{"compound": "gaseous RuI(CO)4", "system": "name: tetracarbonyliodoruthenium", "method": "ωB97X-D3(BJ)", "Hirshfeld spin population on each CO ligand": 0.07}